Computed values

Task: estimate the HSE06 result for tetragonal RhTi (P4/mmm) (-3% [001] uniaxial strain) (remark: doubtful: the average over energy may be far from the value at the Fermi level itself, and can even change the other way).
Answer: DOS near E_F (about ±0.2 eV) 0.766 states/eV per atom

Q: What does mBEEF give for trigonal NbWHfC3 (P3m1) (constrained to the TiWNbC3 lattice)?
A: The DOS near E_F (about ±0.2 eV) is 0.314 states/eV per atom.